First-principles data

- orthorhombic indium gallium oxide InGaO3 (space group Pna21): the study of doping limits (r²SCAN, against HSE06's band edges) n-type Fermi-level pinning position below the conduction band edge -1.24 eV, Fermi-level limit for hole doping, measured upward from the top of the valence band 1.57 eV
- TiNbB2 (space group Cmcm): r²SCAN ρ_calc 5.91 g/cm³, decomposition energy (negative if stable) 129 meV per atom, atomization energy per atom 6.63 eV per atom, DOS at the Fermi level 0.37 per eV per atom
- monoclinic Cu23ZnThAs7S32 (space group Cm): r²SCANh ΔEf -0.40 eV per atom
- Bi2Se (space group P-3m1): r²SCAN+D4 magnetic moment per atom 0.00 μB per atom
- Mg2MnN2 (space group Immm), (110) surface: r²SCAN+rVV10 surface energy γ 1.91 J/m2
- tetragonal SnGe20Si11 (space group I-42m), (001) surface: r²SCAN ionisation energy 4.95 eV
- rhombohedral lead tin tantalum sulfide PbSnTa2S4 (space group R3m), (0001) surface: r²SCAN+rVV10 surface energy γ 0.21 J/m2
- Hf3TiO2(AsO4)4 (space group Cm): r²SCAN magnetic moment per atom 0.00 μB per atom
- orthorhombic cadmium selenide CdSe2 (space group Pnnm), H at an interstitial site: the study of a defect (r²SCAN+rVV10, against HSE06's band edges) E_form (mid-gap Fermi level, growth conditions favoring the defect) 1.35 eV
- orthorhombic CuMnPO4 (space group Cmcm): r²SCAN+U ΔEf -1.99 eV per atom
- tetragonal BaGa2Si2Se8 (space group P422): r²SCAN+rVV10 bulk modulus K 22 GPa
- BaHgTe2 (space group I4/mcm): r²SCAN+rVV10 ΔEf -1.12 eV per atom
- bismite (Bi2O3): a search for hops corrected in HSE06 (with a learned potential, which alone relaxed some or all structures) lowest barrier to long-range interstitial Cu migration with the HSE06 hybrid functional 0.73 eV
- Ba7Sr6Hg(O2)14 (space group P-1): r²SCAN ΔEf -1.92 eV per atom
- CuAlSi2N4 (space group I-4): r²SCAN magnetic moment per atom 0.00 μB per atom
- Cu2MgTiO4 (space group C2/m): HSE computed bandgap energy 2.06 eV